{"compound": "InGaAsSb", "space_group": "Pmm2", "system": "sheared by +2.25% between the [100] and [010] axes", "method": "PBE", "average nearest-neighbor distance ⟨d_NN⟩ [Å]": 2.625, "shortest bond length from Ga to its first coordination sphere [Å]": 2.571, "maximum first-shell bond length around gallium [Å]": 2.677}
{"compound": "Al2Ta3Ti3C4", "space_group": "P-3m1", "system": "+2.4% equibiaxial strain in (0001), other strain components zero", "method": "PBE", "average nearest-neighbor distance ⟨d_NN⟩ [Å]": 2.299, "shortest bond length from Ta to its first coordination sphere [Å]": 2.198, "maximum first-shell bond length around tantalum [Å]": 2.258}
{"compound": "SnGe3Si2N8", "space_group": "Pm", "system": "sheared by +6.75% between the [001] and [010] axes", "method": "PBEsol", "average nearest-neighbor distance ⟨d_NN⟩ [Å]": 1.801, "shortest bond length from Sn to its first coordination sphere [Å]": 1.951, "maximum first-shell bond length around tin [Å]": 2.038}
{"compound": "GeSi2N4", "space_group": "Imma", "system": "sheared by +1.12% between the [010] and [001] axes", "method": "PBEsol", "average nearest-neighbor distance ⟨d_NN⟩ [Å]": 1.827, "shortest bond length from Ge to its first coordination sphere [Å]": 1.957, "maximum first-shell bond length around germanium [Å]": 1.980}
{"compound": "NbHfN2", "space_group": "Cm", "system": "+2% equibiaxial strain in (001), other strain components zero", "method": "r2SCAN", "average nearest-neighbor distance ⟨d_NN⟩ [Å]": 2.221, "shortest bond length from N to its first coordination sphere [Å]": 2.189, "maximum first-shell bond length around nitrogen [Å]": 2.426}
{"compound": "Bi7AsSe4", "space_group": "P3m1", "system": "sheared by +3% between the [1-100] and [0001] axes", "method": "PBE+D3(BJ)", "average nearest-neighbor distance ⟨d_NN⟩ [Å]": 2.964, "shortest bond length from Se to its first coordination sphere [Å]": 2.912, "maximum first-shell bond length around selenium [Å]": 3.332}
{"compound": "PbCs2GeBr6", "space_group": "P4/mmm", "system": "same cell size and shape as Cs2PbGeI6", "method": "PBE", "average nearest-neighbor distance ⟨d_NN⟩ [Å]": 3.232, "⟨d_NN⟩ (Br site, 2-fold coordination) [Å]": 3.114}
{"compound": "Ni2Ge", "space_group": "P63/mmc", "system": "+2% equibiaxial strain in (0001), other strain components zero", "method": "PBE", "average nearest-neighbor distance ⟨d_NN⟩ [Å]": 2.430, "shortest bond length from Ni to its first coordination sphere [Å]": 2.372, "maximum first-shell bond length around nickel [Å]": 2.692}
{"compound": "Zr2WTa4C7", "space_group": "Cm", "system": "same cell size and shape as Ta4WTi2C7", "method": "r2SCAN", "average nearest-neighbor distance ⟨d_NN⟩ [Å]": 2.179, "⟨d_NN⟩ (Zr site, 6-fold coordination) [Å]": 2.255}
{"compound": "Lu4Ti3O12", "space_group": "R-3", "system": "on the lattice of La4Ti3O12", "method": "PBE", "average nearest-neighbor distance ⟨d_NN⟩ [Å]": 2.080, "avg. 1NN shell distance (Lu site) [Å]": 2.490}
{"compound": "ZrNbS2Te2", "system": "freestanding sheet, biaxially strained in plane by +1.2%", "method": "r2SCAN", "average nearest-neighbor distance ⟨d_NN⟩ [Å]": 2.622, "vertical distance between the top and bottom atoms [Å]": 3.788, "shortest bond length from Zr to its first coordination sphere [Å]": 2.567, "maximum first-shell bond length around zirconium [Å]": 2.567}
{"compound": "NiPdCoFe", "space_group": "Pmmm", "system": "sheared by +1.2% between the [001] and [100] axes", "method": "PBEsol", "average nearest-neighbor distance ⟨d_NN⟩ [Å]": 2.525, "shortest bond length from Ni to its first coordination sphere [Å]": 2.525, "maximum first-shell bond length around nickel [Å]": 2.580}
{"compound": "Mo2WNbTa2", "space_group": "Cmm2", "system": "+1% equibiaxial strain in (100), other strain components zero", "method": "r2SCAN", "average nearest-neighbor distance ⟨d_NN⟩ [Å]": 2.776, "shortest bond length from Nb to its first coordination sphere [Å]": 2.785, "maximum first-shell bond length around niobium [Å]": 2.836}
{"compound": "Sn2Re5ScC2", "space_group": "I4/mmm", "system": "same cell size and shape as ScMn5Sn2C2", "method": "PBE", "average nearest-neighbor distance ⟨d_NN⟩ [Å]": 2.211, "⟨d_NN⟩ (Re site, 2-fold coordination) [Å]": 2.030}
{"compound": "Sr2HfZrO6", "space_group": "P4/m", "system": "on the lattice of Sr2HfTiO6", "method": "PBE", "average nearest-neighbor distance ⟨d_NN⟩ [Å]": 2.147, "⟨d_NN⟩ (Zr site, 6-fold coordination) [Å]": 2.059}
{"compound": "TaSnS2Se2", "system": "sheet, +1.6% biaxial strain in its plane", "method": "LDA", "average nearest-neighbor distance ⟨d_NN⟩ [Å]": 2.501, "vertical distance between the top and bottom atoms [Å]": 3.008, "shortest bond length from S to its first coordination sphere [Å]": 2.409, "maximum first-shell bond length around sulfur [Å]": 2.747}